DFT results

We ran r²SCAN+rVV10 on monoclinic C₃H₁₄N₂O₁₁S₂U (space group #13) and found that its electrons per atom (filled shells, S 3p) is 1.2 and its band centre from the valence band top (filled shells, S 3p) is -5.90 eV.
We ran DFT (r2SCAN) on La4N2S (space group C2/m) and found that its electrons per atom (filled shells, S 3p) is 4.6 and its band centre from the Fermi level (filled shells, S 3p) is -4.17 eV.
When tetragonal NiPaBN (space group #129) is calculated with DFT (r2SCAN), the electrons per atom (filled shells, B 2p) is 2.2, the band centre from the Fermi level (filled shells, B 2p) is -4.34 eV, the electrons per atom (filled shells, N 2p) is 3.7 and the band centre from the Fermi level (filled shells, N 2p) is -5.35 eV.
We ran DFT (r2SCAN) on trigonal Pt₂Mg₃ (space group #164) and found that its electrons per atom (filled shells, Pt 5d) is 9.5 and its band centre from the Fermi level (filled shells, Pt 5d) is -3.20 eV.
We ran DFT (r2SCAN) on tetragonal NbSnScO₆ (space group #102) and found that its electrons per atom (filled shells, Sc 3d) is 1.1, its band centre from the valence band top (filled shells, Sc 3d) is -2.90 eV, its electrons per atom (filled shells, Sn 5s) is 0.6, its band centre from the valence band top (filled shells, Sn 5s) is -6.67 eV, its electrons per atom (filled shells, Sn 5p) is 0.8 and its band centre from the valence band top (filled shells, Sn 5p) is -4.25 eV.
We ran DFT (r2SCAN) on orthorhombic Al₃Sr₂ (space group #43) and found that its electrons per atom (filled shells, Al 3p) is 2.6 and its band centre from the Fermi level (filled shells, Al 3p) is -2.07 eV.
When orthorhombic Eu₃LiSiO₄Cl₃ (space group #53) is calculated with DFT (r2SCAN), the electrons per atom (filled shells, Eu 5d) is 0.8, the band centre from the valence band top (filled shells, Eu 5d) is -6.39 eV, the electrons per atom (filled shells, Eu 4f) is 7.0, the band centre from the valence band top (filled shells, Eu 4f) is -0.16 eV, the electrons per atom (filled shells, Si 3p) is 0.9 and the band centre from the valence band top (filled shells, Si 3p) is -7.71 eV.
We ran DFT (r2SCAN) on Sc8RhPt2 (space group C2/m) and found that its electrons per atom (filled shells, Sc 3d) is 1.9, its band centre from the Fermi level (filled shells, Sc 3d) is -1.56 eV, its electrons per atom (filled shells, Pt 5d) is 8.9, its band centre from the Fermi level (filled shells, Pt 5d) is -3.77 eV, its electrons per atom (filled shells, Rh 4d) is 8.4 and its band centre from the Fermi level (filled shells, Rh 4d) is -2.90 eV.
We ran DFT (r2SCAN) on NaBi2SbO6 (space group R3) and found that its electrons per atom (filled shells, Sb 5p) is 1.0, its band centre from the valence band top (filled shells, Sb 5p) is -4.55 eV, its electrons per atom (filled shells, O 2p) is 5.0 and its band centre from the valence band top (filled shells, O 2p) is -2.42 eV.
When BaBiS3 (space group P212121) is calculated with r²SCAN+rVV10, the electrons per atom (filled shells, Ba 5p) is 6.0, the band centre from the valence band top (filled shells, Ba 5p) is -12.25 eV, the electrons per atom (filled shells, Bi 6s) is 1.9, the band centre from the valence band top (filled shells, Bi 6s) is -10.44 eV, the electrons per atom (filled shells, Bi 6p) is 2.2 and the electrons per atom (filled shells, S 3p) is 4.8.
When tetragonal CoSi₄ (space group #139) is calculated with DFT (r2SCAN), the electrons per atom (filled shells, Co 3d) is 8.1, the band centre from the Fermi level (filled shells, Co 3d) is -3.16 eV, the electrons per atom (filled shells, Si 3p) is 2.8 and the band centre from the Fermi level (filled shells, Si 3p) is -4.90 eV.
When rhombohedral TaLi₆RbO₆ (space group #166) is calculated with DFT (r2SCAN), the electrons per atom (filled shells, Rb 4p) is 5.9, the band centre from the valence band top (filled shells, Rb 4p) is -9.87 eV, the electrons per atom (filled shells, Ta 5d) is 2.4, the band centre from the valence band top (filled shells, Ta 5d) is -3.20 eV, the electrons per atom (filled shells, O 2p) is 5.3 and the band centre from the valence band top (filled shells, O 2p) is -1.70 eV.
We ran DFT (r2SCAN) on monoclinic GaAu₆Ag₃ (space group #11) and found that its electrons per atom (filled shells, Ga 4p) is 2.4 and its band centre from the Fermi level (filled shells, Ga 4p) is -4.45 eV.
When trigonal Ti₄CNS₂ (space group #164) is calculated with DFT (r2SCAN), the electrons per atom (filled shells, Ti 3d) is 2.7, the band centre from the Fermi level (filled shells, Ti 3d) is -3.20 eV, the electrons per atom (filled shells, C 2p) is 3.4, the band centre from the Fermi level (filled shells, C 2p) is -3.76 eV, the electrons per atom (filled shells, N 2p) is 4.2 and the band centre from the Fermi level (filled shells, N 2p) is -5.71 eV.
We ran DFT (r2SCAN) on B2 PdHf and found that its electrons per atom (filled shells, Hf 5d) is 2.9, its band centre from the Fermi level (filled shells, Hf 5d) is -2.75 eV, its electrons per atom (filled shells, Pd 4d) is 9.1 and its band centre from the Fermi level (filled shells, Pd 4d) is -4.06 eV.
When Ba6Ca (space group R-3m) is calculated with DFT (r2SCAN), the electrons per atom (filled shells, Ba 5p) is 6.0 and the band centre from the Fermi level (filled shells, Ba 5p) is -14.66 eV.
When TiWRe (space group Cmcm) is calculated with DFT (r2SCAN), the electrons per atom (filled shells, Ti 3d) is 2.9, the band centre from the Fermi level (filled shells, Ti 3d) is -1.98 eV, the electrons per atom (filled shells, W 5d) is 5.0, the band centre from the Fermi level (filled shells, W 5d) is -2.79 eV, the electrons per atom (filled shells, Re 5d) is 6.1 and the band centre from the Fermi level (filled shells, Re 5d) is -2.44 eV.
We ran DFT (r2SCAN) on cubic SnPtHf (space group #216) and found that its electrons per atom (filled shells, Sn 5p) is 3.0 and its band centre from the valence band top (filled shells, Sn 5p) is -2.97 eV.
We ran DFT (r2SCAN) on orthorhombic Sn₃InAu₂ (space group #72) and found that its electrons per atom (filled shells, Au 5d) is 9.6, its band centre from the Fermi level (filled shells, Au 5d) is -5.37 eV, its electrons per atom (filled shells, In 5s) is 1.5, its band centre from the Fermi level (filled shells, In 5s) is -5.07 eV, its electrons per atom (filled shells, In 5p) is 1.7 and its band centre from the Fermi level (filled shells, In 5p) is -3.78 eV.
When monoclinic Yb₄AmO₁₀B₃ (space group #8) is calculated with DFT (r2SCAN), the electrons per atom (filled shells, Am 5f) is 6.7, the band centre from the Fermi level (filled shells, Am 5f) is -0.54 eV, the electrons per atom (filled shells, B 2p) is 1.1, the band centre from the Fermi level (filled shells, B 2p) is -8.57 eV, the electrons per atom (filled shells, O 2p) is 4.9 and the band centre from the Fermi level (filled shells, O 2p) is -6.72 eV.
We ran DFT (r2SCAN) on tetragonal GaNi₉As₂ (space group #123) and found that its electrons per atom (filled shells, Ni 3d) is 8.9, its band centre from the Fermi level (filled shells, Ni 3d) is -2.09 eV, its electrons per atom (filled shells, Ga 4s) is 1.3, its band centre from the Fermi level (filled shells, Ga 4s) is -7.71 eV, its electrons per atom (filled shells, Ga 4p) is 2.5 and its band centre from the Fermi level (filled shells, Ga 4p) is -4.45 eV.
When tetragonal VZnMg₆O₈ (space group #123) is calculated with r²SCAN+U, the electrons per atom (filled shells, Zn 3d) is 9.9, the band centre from the valence band top (filled shells, Zn 3d) is -7.24 eV, the electrons per atom (filled shells, V 3d) is 3.6, the band centre from the valence band top (filled shells, V 3d) is -1.23 eV, the electrons per atom (filled shells, O 2p) is 5.5 and the band centre from the valence band top (filled shells, O 2p) is -5.15 eV.
We ran DFT (r2SCAN) on La2Pd2GeSb (space group P-6m2) and found that its electrons per atom (filled shells, Ge 4s) is 1.4, its band centre from the Fermi level (filled shells, Ge 4s) is -8.17 eV, its electrons per atom (filled shells, Ge 4p) is 3.1, its band centre from the Fermi level (filled shells, Ge 4p) is -1.80 eV, its electrons per atom (filled shells, Sb 5s) is 1.5 and its band centre from the Fermi level (filled shells, Sb 5s) is -9.57 eV.
We ran DFT (r2SCAN) on orthorhombic AlRh₃Fe₂ (space group #65) and found that its electrons per atom (filled shells, Fe 3d) is 6.4, its band centre from the Fermi level (filled shells, Fe 3d) is -4.07 eV, its electrons per atom (filled shells, Rh 4d) is 8.4, its band centre from the Fermi level (filled shells, Rh 4d) is -3.38 eV, its electrons per atom (filled shells, Al 3p) is 2.3 and its band centre from the Fermi level (filled shells, Al 3p) is -4.42 eV.
We ran DFT (r2SCAN) on tetragonal BiTiZr₂ (space group #123) and found that its electrons per atom (filled shells, Zr 4d) is 3.2, its band centre from the Fermi level (filled shells, Zr 4d) is -1.80 eV, its electrons per atom (filled shells, Ti 3d) is 2.9, its band centre from the Fermi level (filled shells, Ti 3d) is -1.27 eV, its electrons per atom (filled shells, Bi 6s) is 1.6 and its band centre from the Fermi level (filled shells, Bi 6s) is -11.88 eV.
We ran r²SCAN+U on monoclinic CuLaCsO₃ (space group #12) and found that its electrons per atom (filled shells, Cu 3d) is 9.3, its band centre from the valence band top (filled shells, Cu 3d) is -3.85 eV, its electrons per atom (filled shells, O 2p) is 5.0 and its band centre from the valence band top (filled shells, O 2p) is -2.05 eV.
When monoclinic InAgCu₃ (space group #12) is calculated with DFT (r2SCAN), the electrons per atom (filled shells, In 5p) is 2.7 and the band centre from the Fermi level (filled shells, In 5p) is -3.71 eV.
When orthorhombic In₂PtLa₅ (space group #55) is calculated with DFT (r2SCAN), the electrons per atom (filled shells, In 5s) is 1.2, the band centre from the Fermi level (filled shells, In 5s) is -5.17 eV, the electrons per atom (filled shells, In 5p) is 2.2 and the band centre from the Fermi level (filled shells, In 5p) is -1.05 eV.
When orthorhombic Zr₂FeLaN₄ (space group #63) is calculated with DFT (r2SCAN), the electrons per atom (filled shells, La 5d) is 1.5, the band centre from the Fermi level (filled shells, La 5d) is -3.91 eV, the electrons per atom (filled shells, La 4f) is 0.3, the band centre from the Fermi level (filled shells, La 4f) is -2.61 eV, the electrons per atom (filled shells, Fe 3d) is 6.4 and the band centre from the Fermi level (filled shells, Fe 3d) is -3.07 eV.
We ran r²SCAN+rVV10 on rhombohedral NpLa₃Tl₃S₈ (space group #166) and found that its electrons per atom (filled shells, Tl 6s) is 1.9, its band centre from the valence band top (filled shells, Tl 6s) is -3.95 eV, its electrons per atom (filled shells, Tl 6p) is 0.9, its electrons per atom (filled shells, La 5d) is 1.7, its electrons per atom (filled shells, La 4f) is 0.2 and its band centre from the valence band top (filled shells, La 4f) is -1.45 eV.
When Sr2AuGe (space group P21/m) is calculated with DFT (r2SCAN), the electrons per atom (filled shells, Au 5d) is 9.8, the band centre from the Fermi level (filled shells, Au 5d) is -4.65 eV, the electrons per atom (filled shells, Ge 4s) is 1.7, the band centre from the Fermi level (filled shells, Ge 4s) is -8.01 eV, the electrons per atom (filled shells, Ge 4p) is 4.0 and the band centre from the Fermi level (filled shells, Ge 4p) is -1.61 eV.
We ran DFT (r2SCAN) on cubic CuPtPdSb (space group #216) and found that its electrons per atom (filled shells, Pd 4d) is 9.4, its band centre from the Fermi level (filled shells, Pd 4d) is -3.27 eV, its electrons per atom (filled shells, Pt 5d) is 9.2, its band centre from the Fermi level (filled shells, Pt 5d) is -3.57 eV, its electrons per atom (filled shells, Cu 3d) is 9.8 and its band centre from the Fermi level (filled shells, Cu 3d) is -2.51 eV.